## Co substituting for Rh at the Σ3 (112)[1$\bar{1}$0] symmetric tilt grain boundary in RhAl with the CsCl structure, solute coverage of one atom per 0.87 nm²
r2SCAN results
remark: not checked against measurements
minimum segregation energy over all sites, relative to a substitutional site in bulk RhAl (negative if bound): -0.17 eV

## a CuInP2S6-type monolayer of AgSbP2S6, relaxed from a polar start
LDA results
remark: not checked against measurements; another form is lower than the polar one
E$_{v}$ vs. top-surface vacuum level: -5.873 eV
CB edge position vs. top vacuum level: -4.224 eV

## Mo(NH$_{2}$)$_{2}$Cl$_{2}$ + NH$_{3}$ → Mo(NH$_{2}$)$_{3}$Cl + HCl (gas-phase protonolysis)
collision-limit rate theory on PBE0-D3(BJ)//ωB97X-D3(BJ) results
remark: the same calculation in ωB97M-V missed its lab check on rates; no saddle was found, and the real rate may be far lower; the pair may be trapped as a complex
log10 of an upper limit on the rate constant (cm³ molecule⁻¹ s⁻¹) at 100 °C in the high-pressure limit: -20.4
log10 of an upper limit on the rate constant (cm³ molecule⁻¹ s⁻¹) at 200 °C in the high-pressure limit: -18.0
log10 of an upper limit on the rate constant (cm³ molecule⁻¹ s⁻¹) at 300 °C in the high-pressure limit: -16.5
log10 of an upper limit on the rate constant (cm³ molecule⁻¹ s⁻¹) at 400 °C in the high-pressure limit: -15.3

## surface reaction Si$_{3}$H$_{8}$(a) → SiH$_{3}$SiH$_{2}$(a) + SiH$_{3}$(a) on Si-terminated Mo$_{3}$Si(110) with I preadsorbed at 5.9 atoms nm⁻², supercell area of 1.35 nm²
optB88-vdW//rev-vdW-DF2 results
remark: not checked against measurements; it may split as it lands; an adsorbed state may be short-lived
Δ$_{r}$E for separately adsorbed species: 0.88 eV

## α-quartz SiO2 (P3221), Mg on Si's site next to S on O's site, charge +1, spin 1/2, about C1 symmetry, nucleus: O with 1 Si at 1.57 Å and 1 Mg at 1.84 Å, 3.06 Å from the atom with the most spin
PBEsol on HSE06 geometries results
remark: this charge is never the stable one
¹⁷O isotropic hyperfine coupling constant: -4.71 MHz
¹⁷O anisotropic hfi parameter (A∥ − a)/2: -1.94 MHz
¹⁷O quadrupole coupling constant: -2.37 MHz
Voronoi spin population of the atom: 0.014 electrons

## fluorinated silica glass (SiOF) at 7 at.% F (simulated as Si$_{36}$F$_{8}$O$_{68}$), reaction Si-O + HBr → Si-Br + H-O of one molecule with one Si-O bond, at one 1.59 Å bond picked as typical, with the attacked Si bonded to 1 F and 3 O, and the leaving O to 2 Si at an angle of 153° to the bond, with the molecule beside it, before it reacts
r²SCAN+rVV10 results
remark: the glass is a bond-switching model
interatomic distance from the attacked Si center to the leaving-group O: 1.60 Å
interatomic distance from the attacked Si center to the Br of the reacting molecule: 3.97 Å
separation between the incoming molecule's Br and the transferred H: 1.43 Å
d(O_leaving–H_transferred): 3.03 Å

## H-terminated diamond(111), with one H on each top C atom, ordered monolayer of the alkene C20H40 (C-H* + R-CH=CH2 → C-CH2CH2R*, R = octadecyl), 1-molecule cell, 4.56 molecules/nm²
r²SCAN+rVV10 on rev-vdW-DF2 geometries results
remark: not checked against measurements
ΔE$_{rxn}$ per molecule (vs uncoated surface + gas, negative if favourable): -1.95 eV

## Ru(0001)-(2×2) with 0.25 ML of O in hcp sites, surface O atom (bonded to 3 Ru, and to W of the adsorbate; level with the adsorbate-free surface's top heavy atom) beside intact adsorbed WOCl4, 0.99 nm⁻² coverage
PBEsol ΔSCF on r²SCAN+rVV10 geometries results
remark: its lab check passed, but had no case like this; at best metastable, as a reacted form is lower
O 1s BE (vs. E$_{F}$, one-point calibration to experiment): 531.37 eV